First-principles data

We ran GGA-PBEsol on BeZnB [F-43m] and found that its elastic constant C44 is 95.14 GPa, its Drude plasma energy (mean over directions) is 8.555 eV, its resistivity times mean free path, ρλ (mean over directions) is 6.935 10⁻¹⁶ Ω m², its Poisson's ratio (Hill average) is 0.233, its longitudinal speed of sound in a polycrystal is 7.471 km/s and its transverse speed of sound in a polycrystal is 4.408 km/s. We ran PET-OMat-S (machine-learned potential) on CsNa2Au3 [P4/mmm] and found that its elastic constant C44 is 9.04 GPa, its Poisson's ratio (Hill average) is 0.272, its longitudinal speed of sound in a polycrystal is 2.060 km/s, its transverse speed of sound in a polycrystal is 1.153 km/s and its elastic Debye temperature is 126.2 K. When rutile-type ZrO2 is calculated with GGA-PBEsol, the elastic constant C44 is 94.22 GPa, the highest zone-centre vibration of the computed cell is 768.4 cm⁻¹ and the Poisson's ratio (Hill average) is 0.305. Experiment gives ZrO2 (phase not stated) a Poisson's ratio of 0.3 (engineering ceramic). We ran MACE-MPA-0 (machine-learned potential) on La2OCl [R-3m] and found that its elastic constant C44 is 44.65 GPa, its Poisson's ratio (Hill average) is 0.278, its longitudinal speed of sound in a polycrystal is 4.375 km/s, its transverse speed of sound in a polycrystal is 2.426 km/s and its elastic Debye temperature is 291.4 K. We ran PET-OMat-S (machine-learned potential) on Sn2Ge3 [R3m] and found that its elastic constant C44 is 25.83 GPa, its highest zone-centre vibration of the computed cell is 247.6 cm⁻¹, its Poisson's ratio (Hill average) is 0.245, its Vickers hardness (empirical estimate) is 4.337 GPa, its longitudinal speed of sound in a polycrystal is 4.028 km/s and its transverse speed of sound in a polycrystal is 2.341 km/s. When Sr2ScAgF8 [I4/mmm] is calculated with PET-MAD-S 1.6+D3(BJ) (machine-learned potential), the elastic constant C44 is 30.79 GPa, the Poisson's ratio (Hill average) is 0.317, the longitudinal speed of sound in a polycrystal is 5.382 km/s, the transverse speed of sound in a polycrystal is 2.785 km/s and the elastic Debye temperature is 383.4 K. We ran PET-OMAD-S (machine-learned potential) on chalcopyrite MgSiAs2 and found that its elastic constant C44 is 37.75 GPa, its Poisson's ratio (Hill average) is 0.327, its longitudinal speed of sound in a polycrystal is 5.031 km/s, its transverse speed of sound in a polycrystal is 2.550 km/s and its elastic Debye temperature is 297.6 K. We ran SevenNet-l3i5 (machine-learned potential) on In5AlP4Sb2 [P3m1] and found that its elastic constant C44 is 16.97 GPa, its Poisson's ratio (Hill average) is 0.311, its Vickers hardness (empirical estimate) is 3.276 GPa, its longitudinal speed of sound in a polycrystal is 4.103 km/s, its transverse speed of sound in a polycrystal is 2.150 km/s and its elastic Debye temperature is 234.2 K. When TiCu2Al [P4mm] is calculated with MACE-MPA-0 (machine-learned potential), the elastic constant C44 is 96.69 GPa, the Poisson's ratio (Hill average) is 0.322, the longitudinal speed of sound in a polycrystal is 5.704 km/s, the transverse speed of sound in a polycrystal is 2.925 km/s and the elastic Debye temperature is 405.2 K. We ran MACE-MPA-0 (machine-learned potential) on KNaOsO4 [I-4] (remark: doubtful: it relaxed to a cell whose proportions differ from the given one's by over 8%) and found that its elastic constant C44 is 1.80 GPa, its Poisson's ratio (Hill average) is 0.308, its longitudinal speed of sound in a polycrystal is 1.713 km/s, its transverse speed of sound in a polycrystal is 0.903 km/s and its elastic Debye temperature is 109.1 K. When MgMnNi2C [P4/mmm] is calculated with r²SCAN (remark: not the ground state; doubtful), the elastic constant C44 is 50.36 GPa, the Poisson's ratio (Hill average) is 0.294, the longitudinal speed of sound in a polycrystal is 6.329 km/s, the transverse speed of sound in a polycrystal is 3.417 km/s and the elastic Debye temperature is 501.6 K. When Ti2RhAl8 [P4/mmm] is calculated with SevenNet-0 (machine-learned potential), the elastic constant C44 is 23.42 GPa, the Poisson's ratio (Hill average) is 0.406, the longitudinal speed of sound in a polycrystal is 5.869 km/s, the transverse speed of sound in a polycrystal is 2.332 km/s and the elastic Debye temperature is 311.8 K. When Ti4InAlC2 [P-6m2] is calculated with PET-MAD-S 1.6 (machine-learned potential), the elastic constant C44 is 104.9 GPa, the Poisson's ratio (Hill average) is 0.190, the longitudinal speed of sound in a polycrystal is 7.274 km/s, the transverse speed of sound in a polycrystal is 4.501 km/s and the elastic Debye temperature is 606.8 K. We ran DFT-LDA on YNiBi [P6_3/mmc] and found that its elastic constant C44 is 47.41 GPa, its Poisson's ratio (Hill average) is 0.376, its longitudinal speed of sound in a polycrystal is 3.751 km/s, its transverse speed of sound in a polycrystal is 1.672 km/s and its elastic Debye temperature is 203.7 K. We ran GGA-PBEsol on Sc5Y3N8 [R-3m] and found that its elastic constant C44 is 145.7 GPa, its Poisson's ratio (Hill average) is 0.201, its longitudinal speed of sound in a polycrystal is 8.698 km/s, its transverse speed of sound in a polycrystal is 5.319 km/s and its elastic Debye temperature is 757.2 K. We ran PET-MAD-S 1.6 (machine-learned potential) on Cu4Si [I4/m] and found that its elastic constant C44 is 77.28 GPa, its Poisson's ratio (Hill average) is 0.335, its longitudinal speed of sound in a polycrystal is 5.087 km/s, its transverse speed of sound in a polycrystal is 2.534 km/s and its elastic Debye temperature is 374.3 K. We ran PET-MAD-S 1.6 (machine-learned potential) on Ga3AlP2Sb2 [P3m1] and found that its elastic constant C44 is 30.31 GPa, its Poisson's ratio (Hill average) is 0.257, its Vickers hardness (empirical estimate) is 5.472 GPa, its longitudinal speed of sound in a polycrystal is 4.908 km/s, its transverse speed of sound in a polycrystal is 2.809 km/s and its elastic Debye temperature is 320.0 K. We ran MACE-MPA-0 (machine-learned potential) on AlNbO4 [I41md] and found that its elastic constant C44 is 104.0 GPa, its Poisson's ratio (Hill average) is 0.285, its longitudinal speed of sound in a polycrystal is 8.272 km/s, its transverse speed of sound in a polycrystal is 4.537 km/s and its elastic Debye temperature is 683.0 K. We ran PET-MAD-S 1.6 (machine-learned potential) on CaSr2As2 [P-3m1] and found that its elastic constant C44 is 31.76 GPa, its Poisson's ratio (Hill average) is 0.299, its longitudinal speed of sound in a polycrystal is 3.850 km/s, its transverse speed of sound in a polycrystal is 2.060 km/s and its elastic Debye temperature is 217.3 K. When Lu2ZnC [P6_3/mmc] is calculated with PET-OMat-S (machine-learned potential), the elastic constant C44 is 22.38 GPa, the Poisson's ratio (Hill average) is 0.297, the longitudinal speed of sound in a polycrystal is 3.562 km/s, the transverse speed of sound in a polycrystal is 1.915 km/s and the elastic Debye temperature is 235.5 K. We ran GGA-PBEsol on MgGeBi2 [I-42d] and found that its elastic constant C44 is 14.03 GPa, its Poisson's ratio (Hill average) is 0.361, its longitudinal speed of sound in a polycrystal is 2.855 km/s, its transverse speed of sound in a polycrystal is 1.330 km/s and its elastic Debye temperature is 137.5 K. When In3GaAlN5 [R3m] is calculated with PET-OMat-S (machine-learned potential), the elastic constant C44 is 55.27 GPa, the Poisson's ratio (Hill average) is 0.289, the Vickers hardness (empirical estimate) is 10.07 GPa, the longitudinal speed of sound in a polycrystal is 6.113 km/s, the transverse speed of sound in a polycrystal is 3.329 km/s and the elastic Debye temperature is 457.6 K. We ran GGA-PBEsol on Sr3W2O9 [R-3m] and found that its elastic constant C44 is 51.63 GPa, its highest zone-centre vibration of the computed cell is 888.3 cm⁻¹, its Poisson's ratio (Hill average) is 0.272, its longitudinal speed of sound in a polycrystal is 5.377 km/s, its transverse speed of sound in a polycrystal is 3.011 km/s and its elastic Debye temperature is 428.3 K. We ran SevenNet-l3i5 (machine-learned potential) on Rb2AsOF5 [I4mm] and found that its elastic constant C44 is 6.61 GPa, its Poisson's ratio (Hill average) is 0.301, its longitudinal speed of sound in a polycrystal is 2.553 km/s, its transverse speed of sound in a polycrystal is 1.362 km/s and its elastic Debye temperature is 169.7 K. We ran MACE-MPA-0 (machine-learned potential) on Hg5S4Se [R3m] and found that its elastic constant C44 is 12.05 GPa, its Poisson's ratio (Hill average) is 0.360, its longitudinal speed of sound in a polycrystal is 3.007 km/s, its transverse speed of sound in a polycrystal is 1.408 km/s and its elastic Debye temperature is 155.6 K. We ran PET-MAD-S 1.6 (machine-learned potential) on Cd6BeS7 [R3m] and found that its elastic constant C44 is 14.56 GPa, its Poisson's ratio (Hill average) is 0.403, its longitudinal speed of sound in a polycrystal is 4.170 km/s, its transverse speed of sound in a polycrystal is 1.681 km/s and its elastic Debye temperature is 197.2 K. When YInSe2 [R-3m] is calculated with PET-OMat-S (machine-learned potential), the elastic constant C44 is 22.15 GPa, the Poisson's ratio (Hill average) is 0.252, the longitudinal speed of sound in a polycrystal is 3.561 km/s, the transverse speed of sound in a polycrystal is 2.051 km/s and the elastic Debye temperature is 220.9 K. When Ba4MgTe5 [R-3m] is calculated with PET-OMAD-S (machine-learned potential), the elastic constant C44 is 24.67 GPa, the Poisson's ratio (Hill average) is 0.293, the longitudinal speed of sound in a polycrystal is 3.231 km/s, the transverse speed of sound in a polycrystal is 1.749 km/s and the elastic Debye temperature is 172.5 K. When Pd3Ga2 [I4/mmm] is calculated with PET-OMat-S (machine-learned potential), the elastic constant C44 is 46.64 GPa and the Poisson's ratio (Hill average) is 0.424. We ran PET-MAD-S 1.6+D3(BJ) (machine-learned potential) on Rb2AgAuS2 [P-6m2] and found that its elastic constant C44 is 18.11 GPa, its Poisson's ratio (Hill average) is 0.283, its longitudinal speed of sound in a polycrystal is 3.423 km/s, its transverse speed of sound in a polycrystal is 1.884 km/s and its elastic Debye temperature is 210.5 K. We ran PET-OMat-S (machine-learned potential) on In2GaAl3Sb6 [P3m1] and found that its elastic constant C44 is 19.34 GPa, its Poisson's ratio (Hill average) is 0.273, its Vickers hardness (empirical estimate) is 3.487 GPa, its longitudinal speed of sound in a polycrystal is 3.941 km/s, its transverse speed of sound in a polycrystal is 2.202 km/s and its elastic Debye temperature is 229.2 K. When TiNi2Si2 [I4/mmm] is calculated with MACE-MPA-0 (machine-learned potential), the elastic constant C44 is 89.67 GPa, the Poisson's ratio (Hill average) is 0.292, the longitudinal speed of sound in a polycrystal is 6.985 km/s, the transverse speed of sound in a polycrystal is 3.788 km/s and the elastic Debye temperature is 533.5 K.